formula  symmetry  case  functional  remark  result
CdInGaO4  Cm, No. 8  -  r2SCAN+D4  -  theoretical largest energy gap near the Fermi level 1.004 eV; theoretical highest occupied to lowest unoccupied eigenvalue gap 1.004 eV
ScGeO  P4/nmm  N substituting for O, 1 in 8  OFR2  doubtful  density of states within about 0.4 eV of the Fermi energy 0.194 states/eV per atom
Ta2CN  P-6m2, No. 187  -  HSEsol  -  density of states within about 0.4 eV of the Fermi energy 0.390 states/eV per atom
Al4Zr2C5  C2/m, No. 12  Co substituting for Al (site 2 of 2), 1 out of 12  GGA-PBEsol  doubtful: it relaxed to a cell whose proportions differ from the given one's by over 8%  density of states within about 0.4 eV of the Fermi energy 0.228 states/eV per atom; spin polarisation near the Fermi level 9.89 %; total spin moment m_s of the cell 0.603 μ_B; largest single-site spin moment (m_max) 0.435 μ_B
zinc-blende MgSe  -  Rh substituting for Mg, Rh doping level: 12.5%  DFT-LDA  doubtful: the moment doesn't fit the electron count, so bands are partly filled on this k-mesh  total spin moment m_s of the cell 1.449 μ_B; largest single-site spin moment (m_max) 0.863 μ_B
MgWRh2  P4/mmm, No. 123  (110) surface, 6.1 Å slab  HSE06 hybrid DFT  -  density of states within about 0.2 eV of the Fermi energy 0.357 states/eV per atom
Ca8Pd3Au3Zn2  Fmm2  -  HSE06 hybrid DFT  -  theoretical band gap 0.00 eV
TaNiAl2  P4/mmm, No. 123  -  vdW-DF-C09  -  density of states within about 0.2 eV of the Fermi energy 0.461 states/eV per atom; mean carrier speed at the Fermi energy 4.335 10⁵ m/s
HgZn2Te3  Cm  Cl substituting for Te (site 1 of 6), 1 in 18  r2SCAN meta-GGA  doubtful  substitution energy 0.10 eV
Zr2TiSnTe8  P2/m, No. 10  ultrathin sheet, thickness of 2 layers  r2SCAN meta-GGA  -  density of states within about 0.2 eV of the Fermi energy 0.261 states/eV per atom
Ag2HgSiS3Te  Cm  (010) surface, 4.0 Å film  r2SCAN meta-GGA  -  electron affinity (EA) 4.06 eV
In2GeTe  I-42d, No. 122  (110) surface, 4.5 Å slab  HSE06 hybrid DFT  -  surface energy 0.35 J m⁻²
LaMo2Si2C  P4/mmm, No. 123  -  LDA (VWN)  -  density of states within about 0.4 eV of the Fermi energy 0.535 states/eV per atom
Mo2S2SeTe  Cm  -  r2SCAN+D3(BJ)  -  average volume per atom 20.6 Å^3/atom
LaN2  C2/c, No. 15  (010) surface, 4.1 Å slab  GGA-PBEsol  -  work function 2.39 eV
CsRbBr2F2  Cmcm, No. 63  -  GGA-PBEsol  -  polycrystalline transverse sound velocity 1.381 km s⁻¹; Debye temperature from elastic constants 151.4 K
Ti3GaN  R-3m, No. 166  -  r2SCAN meta-GGA  -  density of states within about 0.4 eV of the Fermi energy 1.042 states/eV per atom
Ga6Al2P3As5  Pm, No. 6  neutral Ga on the Al site (site 1 of 2), 32-atom cell, chemical potentials of the pure elements  GGA-PBEsol  -  defect formation enthalpy ΔH_f 0.25 eV
URhGa  P-62m, No. 189  -  optB86b-vdW  -  density of states within about 0.4 eV of the Fermi energy 1.644 states/eV per atom; spin polarisation near the Fermi level 51.99 %; largest single-site spin moment (m_max) 1.665 μ_B
CaF2-type CoSi2  -  Re substituting for Si, 1 out of 16  HSE06 hybrid DFT  -  substitution energy 0.81 eV
Ba2YS3  -  slab cut parallel to the (010) plane, roughly 13 angstroms thick, using the ordered phase's crystallographic axes, outermost sulfur atoms replaced by tellurium  HSE06 hybrid DFT  -  theoretical band gap 0.00 eV
HfZrTaTe4Se2  Cm  -  r2SCAN+rVV10  -  theoretical band gap 0.00 eV
CoB  Cmcm, No. 63  -  SCAN  -  density of states within about 0.4 eV of the Fermi energy 0.393 states/eV per atom
Pb3Cd2S5  C2/m  Ga substituting for Pb (site 1 of 2), 1 in 9  GGA-PBEsol  -  theoretical largest energy gap near the Fermi level 0.431 eV; theoretical highest occupied to lowest unoccupied eigenvalue gap 0.000 eV